| Compound | Symmetry | Case | Theory | Remark | Result |
|---|---|---|---|---|---|
| Sr2MgAu | Amm2 | - | HSEsol | - | density of states within about 0.2 eV of the Fermi energy 0.608 states/eV per atom; average vF 4.676 10⁵ m/s |
| fluorite-type CoSi2 | - | +3% (110) biaxial strain | LDA | - | density of states within about 0.2 eV of the Fermi energy 0.355 states/eV per atom; average vF 7.086 10⁵ m/s; ΔE vs. the undeformed cell 20.03 meV/atom; avg. in-plane stress (+ = tension) 7.653 GPa |
| FeRh3Al2 | P4/mmm | uniaxial strain ∥ [100]: +1.5% | LDA | - | density of states within about 0.2 eV of the Fermi energy 0.569 states/eV per atom; spin polarization around the Fermi energy -63.47 %; largest atomic spin magnetic moment 3.033 μ_B |
| Sn3Ge3Pb4 | R3m | - | revTPSS | - | density of states within about 0.2 eV of the Fermi energy 0.170 states/eV per atom |
| V2TiS5Te | P3m1 | - | SOGGA | - | density of states within about 0.2 eV of the Fermi energy 0.578 states/eV per atom; spin polarization around the Fermi energy -28.92 %; largest atomic spin magnetic moment 0.691 μ_B |
| VWMoSi6 | Fmm2 | - | r2SCAN | - | density of states within about 0.2 eV of the Fermi energy 0.313 states/eV per atom |
| NiCuAl | Cmcm | - | PBEsol+SOC | - | density of states within about 0.2 eV of the Fermi energy 0.289 states/eV per atom |
| Ba2Sb | I4/mmm | -1.5% strain along [110], no Poisson relaxation | LAK | doubtful | density of states within about 0.2 eV of the Fermi energy 0.417 states/eV per atom |